DFT results

According to transition-state theory on r²SCAN+rVV10, the reaction O-H* + Si(OMe)4 → O-Si(OMe)3* + MeOH (first ligand exchange) on α-cristobalite SiO2(101) at a hydroxyl coverage of 4.9 nm⁻² (one OH per silanol Si) (1.63 nm² cell) (remark: this method missed its lab check on barriers; a higher saddle may lie on the way) has a log10(k/s⁻¹) from the adsorbed state at 100 °C of -1.1, a log10(k/s⁻¹) from the adsorbed state at 200 °C of 1.5, a log10(k/s⁻¹) from the adsorbed state at 300 °C of 3.3 and a log10(k/s⁻¹) from the adsorbed state at 400 °C of 4.5.